formula, symmetry, theory, result
GeSiO4, P21, DFT-PBEsol, a 4.991 angstrom; unit-cell parameter b 5.028 angstrom; c lattice constant 7.027 angstrom; volumetric mass density 3.102 g/cc; average nearest-neighbor distance 1.666 angstrom; interaxial angle β in the conventional cell 90.24 °
K2AgCl3, I4/mmm, DFT-PBE, a 4.393 angstrom; c lattice constant 17.88 angstrom; volumetric mass density 2.815 g/cc; average nearest-neighbor distance 2.836 angstrom; Ag–neighbour distance averaged over the 6 closest atoms 2.984 angstrom